Simulation summary

At the PET-OMat-S+D3(BJ) (machine-learned potential) level, Na2SiN2 (C2/m) shows a formation energy of -0.27 eV/atom. According to DFT (PBEsol), Ba3In2P4 (C2/c) has a volume of 29.2 Å³/atom. According to DFT-LDA, TiTaGe (P4/nmm) has a density of states within about 0.2 eV of the Fermi level of 0.613 states/eV per atom. At the HSE06 hybrid DFT level, IrCoCu2Al6 (P3m1) (remark: doubtful: it includes the strain energy of another functional's geometry) shows a formation energy of -0.50 eV/atom. At the WC level, ordered Mg0.25Cd0.25Zn0.5O (Pm) (+1% biaxial strain in the (010) plane) shows a calculated band gap of 0.71 eV. According to DFT (PBEsol), ordered Ga2BiAs0.75Sb0.25 (P3m1) has a calculated band gap of 0.00 eV. At the rev-vdW-DF2 level, 1T-vanadium(IV) sulfide (-0.5% biaxial strain in the (10-10) plane) shows a volume of 16.5 Å³/atom. According to r2SCAN meta-GGA, ordered Rb0.5K0.5CO (Cmcm) (+1.5% uniaxial strain along [010]) (remark: doubtful) has a hole mass (harmonic mean over directions) of 2.691 m_e. At the SOGGA level, HfRuGe (Pnma) (+0.5% biaxial strain in the (100) plane) shows a density of states within about 0.4 eV of the Fermi level of 0.433 states/eV per atom. At the r2SCAN meta-GGA level, BaAuAgGe2 (I-4m2) shows a lattice constant a of 4.626 Å, a lattice constant c of 10.65 Å, a density of 8.556 g/cm³ and a mean distance to the nearest neighbour of 2.810 Å. According to MACE-MPA-0 (machine-learned potential), ScAgS2 (P3m1) has a bulk modulus of 68 GPa. At the rev-vdW-DF2 level, CdSbO2F (P21/m) shows a calculated smallest direct gap of 2.185 eV. At the DFT (PBEsol) level, KVSe2O8 (C2/m) (on the lattice of KVS2O8) shows a density of states within about 0.4 eV of the Fermi level of 0.252 states/eV per atom, a spin polarisation near the Fermi level of 90.78 % and a largest spin moment on one atom of 1.694 μB. At the DD-r2SCANH level, Ca2BiNbO6 (C2/m) (-2% uniaxial strain along [010]) shows a calculated smallest direct gap of 3.534 eV. At the DFT-LDA level, Zn5HgSe3Te3 (P3m1) shows a volume of 25.3 Å³/atom. At the DFT (PBEsol) level, Ga2Al4AsBi5 (P3m1) (+2% biaxial strain in the (11-20) plane) (remark: doubtful) shows a strain normal to the (11-20) plane of -1.522 %. According to DFT (PBEsol), Ga3Al2N2Sb3 (Cm) has a formation energy of -0.13 eV/atom. According to r2SCAN meta-GGA, MoSiGe (P3212) has a volume of 14.2 Å³/atom. According to vdW-DF3-opt1, Ti3Ni4Ge4 (Immm) (+1% biaxial strain in the (001) plane) has a calculated band gap of 0.00 eV. At the r2SCAN meta-GGA level, magnesium pyrovanadate (P-1) shows a formation energy of -2.81 eV/atom. When Mg2V2O7 (P-1) is measured, the formation enthalpy is -2835.9 kJ/mol, or -2.672 eV/atom (triclinic, 298 K). At the HSE06 hybrid DFT level, V6AlSn (Pm-3) shows a calculated band gap of 0.00 eV. At the DFT-LDA level, PtNi2Ga (I-4m2) (remark: doubtful: it includes the strain energy of another functional's geometry) shows a formation energy of -0.37 eV/atom. At the PBEsol+DMFT level, MnFeSn (Pnma) shows a largest lasting moment of a d shell in the paramagnet of 2.890 μB and a largest instantaneous moment of a d shell of 3.196 μB. According to optB86b-vdW, Mn4CoPtNi4 (P4/m) (+1% biaxial strain in the (001) plane) (remark: not the ground state) has a net magnetic moment of 1.59 μB/atom.